At the GGA-PBEsol level, Al₆P₅As (P4̄m2) shows a static k value of 10.7. According to SevenNet-l3i5+D3(BJ) (machine-learned potential), Cs2PbBrI3 (Immm) has a formation energy per atom of -1.47 eV per atom. According to HISS+SOC, SnPb₃SeTe₃ (P4/mmm) (under biaxial strain of +2% in the (001) plane) has a calculated E_g (direct) of 0.380 eV, an E_strained − E_unstrained of 9.954 meV atom⁻¹ and an average in-plane normal stress (+ tensile, − compressive) of 2.307 GPa. At the r²SCAN+D3(BJ) level, HgF (I4/mmm) (at 8 GPa) (remark: without LO-TO splitting) shows a top zone-centre optical mode of 338 cm⁻¹.